First-principles data

formula  symmetry  method  modulus of rigidity [GPa]  modulus of elasticity [GPa]
Li2Ca2Sn3  Cmcm  r²SCAN  21  53
Cu2CoO4  Fd-3m  r2SCAN+U  66  177
Y3In4  R-3  r²SCAN  21  56
Fe5Al6  I4/mmm  r2SCAN+rVV10  103  244
Ag4Bi2O5  Pnna  r²SCAN  18  48
Sc2GaAs  Cmcm  r²SCAN  53  131
Y2Ge  P-62m  r²SCAN  44  108
Ir3Si  I4/mcm  GGA-PBEsol  128  341
Na8Cd  I4/mmm  r2SCAN+rVV10  4  10
CuAlCl4  P-42c  r2SCAN+rVV10  10  25
antiperovskite Cr3GaN  Pm-3m  GGA-PBEsol  127  328
MnCu4In  P63mc  r²SCAN  47  126
Zr5NbC6  C2/m  r²SCAN  185  444
CuHgInTe3  C2221  r²SCAN  18  49
beta′-As2Te3  P21/m  r2SCAN+rVV10  20  48
VMo5B4  P4/m  r²SCAN  198  491
InNb3O9  Cc  r²SCAN  63  161
Ti2TlC  P63/mmc  r²SCAN  96  234
Zr2N  P42/mnm  r²SCAN  77  202
Y2Ni3In5  Cmc21  r²SCAN  33  89
NbVInC  P-3m1  r²SCAN  101  250
Y5Si2Bi2  Cmce  r2SCAN+rVV10  37  94
LiCu2Ge  Fm-3m  GGA-PBEsol  44  117
Ti5Co6In  Cmmm  r²SCAN  95  238
Pb3WO6  C2/c  r2SCAN+rVV10  17  43
A15 Ti3Hg  Pm-3n  r²SCAN  77  191
ordered ZnTe0.8S0.2  Imm2  r²SCAN  27  69
weberite Ca2Sb2O7  -  r²SCAN  96  240
V4Ru5Zn  P4/mmm  r²SCAN  110  286
CaCd3O4  Imm2  r²SCAN  27  75
AlAsO3  R-3  r²SCAN  31  74
Fe3Pd8  I4/mmm  r²SCAN  64  171